Computed values

r²SCAN+rVV10 gives Cmcm Hf3AlN(001) on P3_121 GaPO4(10-10) (remark: this method failed a lab check: work of separation) a work of separation of 1.95 J/m². DFT (r2SCAN) gives Si(100) with a Sc5Si3 overlayer, with interfacial La an interface energy of 0.62 J/m². r²SCAN+rVV10 predicts that Pm-3m SrHg(110) on Cmcm Al2TiO5(010) has a shortest distance across of 2.53 Å and an interface dipole of -1.85 eV. r²SCAN with HSE06 band edges predicts that Si(100) with a RhBi overlayer (remark: this method failed its lab check) has an electron barrier of 0.61 eV and a hole barrier of 0.51 eV. r²SCAN with hybrid band edges gives an a-Ba0.8Nb0.2O1.11N0.12 gate dielectric on 4H-SiC (remark: a learned potential made the glass; this method failed a lab check: barrier for electrons) an electron barrier of -0.295 eV. r²SCAN+rVV10 gives TiN(001) on a MgO(110) substrate (remark: this method failed a lab check: a work of adhesion's change between two substrates) a work of separation of 1.28 J/m², a work of adhesion (at most twice the metal's surface energy) of 1.28 J/m² and a contact angle of 106 degrees. r²SCAN+rVV10 with HSE06 band edges predicts that Cmcm ZrSi(010)/P4_12_12 SiO2(001) (remark: this method failed a lab check: a barrier's change between two metals on one substrate) has an electron barrier of 3.19 eV and a hole barrier of 4.37 eV. HSE06 + spin-orbit coupling gives the Zn0.5Hg0.5Se–MgSe0.3125S0.6875 heterointerface on InP(110) an electron barrier from the first layer into the second of 1.551 eV, a hole barrier from the first layer into the second of 1.218 eV, a calculated first layer's gap of 0.850 eV and a calculated second layer's gap of 3.618 eV. r²SCAN+rVV10 predicts that I4/mmm KrF2(101) on Cmcm Ta3N5(023) has a work of separation of 2.90 J/m², a shortest distance across of 1.87 Å and an interface dipole of 1.80 eV. r²SCAN+rVV10 gives P6_3mc BeO(11-20) on Fm-3m PbTe(110) a work of separation of 0.36 J/m², a shortest distance across of 3.04 Å and an interface dipole of -0.04 eV. HSE06 + spin-orbit coupling gives CdSe0.0625Te0.9375/Hg0.5Cd0.5Te on CdTe(001) an electron barrier from the first layer into the second of -0.510 eV, a hole barrier from the first layer into the second of -0.263 eV, a calculated first layer's gap of 1.199 eV and a calculated second layer's gap of 0.425 eV. DFT (r2SCAN) gives Si(100) with a GdSi overlayer, with interfacial Ga an interface energy of 0.74 J/m².